Simulation summary

reaction [Te(HPO₄)(OH)₅]⁻(aq) ⇌ [Te(PO₄)(OH)₅]²⁻(aq) + H⁺(aq), ligand, in any protonation state: phosphate by r²SCAN-D4/SMD//B3LYP-D4 with 12 explicit outer waters (remark: the same calculation in ωB97M-V/SMD missed its lab check; the method's mean absolute error on like measurements is 2.6 log units) → pKa at 25 °C 1.1
the aqueous equilibrium [Ge(H2PO4)2(OH)2(H2O)] ⇌ [Ge(H2PO4)2(OH)3]⁻ + H⁺, ligand, in any protonation state: phosphate by DLPNO-CCSD(T)/CBS//B3LYP-D4 plus ωB97M-V/SMD solvation with no outer waters and a literature proton hydration energy (remark: the same calculation in ωB97M-V/SMD missed its lab check; the method's mean absolute error on like measurements is 4.4 log units) → pKa at 25 °C -2.9
acid dissociation [TiO(H₂PO₄)₂(H₂O)₃] ⇌ [Ti(H₂PO₄)₂(OH)₃(H₂O)]⁻ + H⁺ in water, ligand, in any protonation state: phosphate by PBE0-D3(BJ)/SMD//B3LYP-D4 with no outer waters and a literature proton hydration energy (remark: the same calculation in ωB97M-V/SMD missed its lab check; the method's mean absolute error on like measurements is 4.1 log units) → pKa at 25 °C 0.9
acid dissociation [B(C₆H₆O₇)(OH)(H₂O)] ⇌ [B(C₆H₅O₇)(OH)]⁻ + H₂O + H⁺ in aqueous solution, ligand, in any protonation state: citrate by r²SCAN-D4/SMD//B3LYP-D4 with no outer waters and a literature proton hydration energy (remark: the same calculation in ωB97M-V/SMD missed its lab check; the method's mean absolute error on like measurements is 4.0 log units) → pKa at 25 °C -4.0
reaction [Ce(C₂O₄)₂(H₂O)₄]⁻(aq) ⇌ [Ce(C₂O₄)₂(OH)(H₂O)₂]²⁻(aq) + H₂O + H⁺(aq), ligand, in any protonation state: oxalate by r²SCAN-D4/SMD//B3LYP-D4 with no outer waters and a literature proton hydration energy (remark: the same calculation in ωB97M-V/SMD missed its lab check; the method's mean absolute error on like measurements is 4.0 log units; Ce's f orbital was held fixed, which can move it by several kJ/mol) → pKa at 25 °C 13.5
the aqueous equilibrium [Ge(C2H3O2)(C2H4O2)(OH)3] ⇌ [Ge(C2H3O2)2(OH)3]⁻ + H⁺, ligand, in any protonation state: acetate by r²SCAN-D4/SMD//B3LYP-D4 with no outer waters and a literature proton hydration energy (remark: the same calculation in ωB97M-V/SMD missed its lab check; the method's mean absolute error on like measurements is 4.0 log units) → pKa at 25 °C 1.9
the aqueous equilibrium [Pt(CH3N5)(OH)(H2O)2]⁺ ⇌ [Pt(CH2N5)(OH)(H2O)2] + H⁺, ligand, in any protonation state: 5-aminotetrazolate by ωB97M-V/SMD//B3LYP-D4 with 12 explicit outer waters plus a DLPNO-CCSD(T) correction found without them (remark: the same calculation in ωB97M-V/SMD missed its lab check; the method's mean absolute error on like measurements is 1.9 log units) → pKa at 25 °C 2.7
reaction [As(C₂H₄NO₂)(OH)₂] + H₂O ⇌ [As(C₂H₄NO₂)(OH)₃]⁻ + H⁺ in aqueous solution, ligand, in any protonation state: glycinate by r²SCAN-D4/SMD//B3LYP-D4 with no outer waters and a literature proton hydration energy (remark: the same calculation in ωB97M-V/SMD missed its lab check; the method's mean absolute error on like measurements is 4.0 log units) → pKa at 25 °C 8.6
acid dissociation [Zr(C₄H₃O₆)(OH)(H₂O)₃] ⇌ [Zr(C₄H₃O₆)(OH)₂(H₂O)₂]⁻ + H⁺ in water, ligand, in any protonation state: L-tartrate by LC-ωPBE-D3(BJ)/SMD//B3LYP-D4 with no outer waters and a literature proton hydration energy (remark: the same calculation in ωB97M-V/SMD missed its lab check; the method's mean absolute error on like measurements is 4.1 log units) → pKa at 25 °C 8.3
reaction [Ge(C₂H₄NO₂)₂(OH)₂] + H₂O ⇌ [Ge(C₂H₄NO₂)₂(OH)₃]⁻ + H⁺ in aqueous solution, ligand, in any protonation state: glycinate by r²SCAN-D4/SMD//B3LYP-D4 with 12 explicit outer waters (remark: the same calculation in ωB97M-V/SMD missed its lab check; the method's mean absolute error on like measurements is 2.6 log units) → pKa at 25 °C 9.8
the aqueous equilibrium [Ag(C2H4NO2)(H2O)3] ⇌ [Ag(C2H4NO2)(OH)]⁻ + 2 H2O + H⁺, ligand, in any protonation state: glycinate by LC-ωPBE-D3(BJ)/SMD//B3LYP-D4 with no outer waters and a literature proton hydration energy (remark: the same calculation in ωB97M-V/SMD missed its lab check; the method's mean absolute error on like measurements is 4.1 log units) → pKa at 25 °C 10.4
acid dissociation [Ca(NO₃)(H₂O)₆]⁺ ⇌ [Ca(NO₃)(OH)(H₂O)₅] + H⁺ in water, ligand, in any protonation state: nitrate by ωB97M-V/SMD//B3LYP-D4 with no outer waters and a literature proton hydration energy (remark: this method missed its lab check; the method's mean absolute error on like measurements is 4.1 log units) → pKa at 25 °C 16.1, standard Gibbs energy of reaction at 25 °C 91.7 kJ/mol